## Ge(111), with one F on each top Ge atom, etch step (*Ge)2GeF2 + HF(g) → (*Ge)GeF3 + *GeH (HF breaking the Ge-Ge back bond; once the site has reacted with 1 F2), 1.25 nm² cell
r2SCAN+rVV10 results
remark: an adsorbed atom starts beneath the surface
ZPE correction to the reactant adsorption energy: 0.07 eV

## H-Si(100) surface (2×1, 1 H on each dimer atom), etch step (*Si)2(*SiH)SiH + HCl(g) → (*Si)(*SiH)SiHCl + *SiH (HCl breaking the Si-Si back bond; biaxially strained by -2%), simulation cell of 1.14 nm²
r2SCAN+rVV10 results
ZPE correction to the reactant adsorption energy: 0.03 eV
ΔE_ZPE for forming the product from the separated reactants: 0.07 eV

## hydroxylated monoclinic HfO2 (-111) surface with 2.3 terminal OH/nm² and 2.3 bridging OH/nm², etch step HCl(g) → Cl (on 1 Hf) + H (on 1 O) (HCl splitting its H-Cl bond, starting over Hf and O), surface area of 1.31 nm² per cell
r2SCAN+rVV10 results
zero-point correction to the adsorption energy before reaction: 0.06 eV
reaction ZPE change, ΔZPE_rxn (product minus separated reactants): 0.17 eV

## α-cristobalite SiO2(101) at a hydroxyl coverage of 4.9 nm⁻² (one OH per silanol Si), reaction O-SiH3* + NH2 → O-SiH2* + NH3 (hydrogen abstraction by a radical; following O-H* + SiH3(NiPr2) → O-SiH3* + HNiPr2; the grafted Si is bonded to one O of the surface), in-plane supercell area of 1.63 nm²
r2SCAN+rVV10 results
remark: no other adsorption site was searched
zero-point energy correction to the adsorption energy before reaction: 0.08 eV